{"compound": "CuAlTe2 (copper aluminium ditelluride)", "space_group": "Pm, monoclinic", "method": "rev-vdW-DF2+U", "remark": "doubtful", "mean electron mass [m_e]": 0.20}